DFT results

[RPBE//rev-vdW-DF2] the reaction CH3C(CH3)N* → CH3C(CH2)N* + H* on Si-terminated hexagonal MoSi2(10-11) (remark: not checked against measurements): reaction energy for separately adsorbed reactants and products = 0.34 eV
[CCSD(T)//ωB97X-D3(BJ)] gaseous PbS2, name: lead disulfide (remark: not checked against measurements): IP_vert = 9.43 eV, adiabatic ionisation potential (AIP) = 9.43 eV, vertical EA = 1.18 eV, adiabatic electron affinity = 2.40 eV, vertical detachment energy of the anion = 3.19 eV
[HSE06] single O atom adsorbed on a free-standing 2H-MoS2 monolayer at +4% biaxial strain: preferred charge state when the Fermi level lies at the middle of the band gap = 0.00 e, exclusively stable charge state = 0.00 e
[HSE06 on r2SCAN+rVV10 geometries] polar Pca2₁ Hf0.5Zr0.5O2 containing Mg on 3.12% of cation sites together with compensating O-site vacancies on 1.56% of O sites, uniform cation-plane-crossing switching path through Pbcm (oxygen crosses), (001) film, ε_biax = -2%, one quasirandom Zr16Hf15MgO63 cell: calculated band-gap energy (at the transition state) = 5.0 eV